First-principles data

Task: estimate the MACE-MPA-0 (machine-learned potential) result for PtNi7Si8 (Cm) (-1.5% uniaxial strain along [010]).
Answer: strain-induced change in total energy 0.531 meV/atom and tension-positive uniaxial stress -0.906 GPa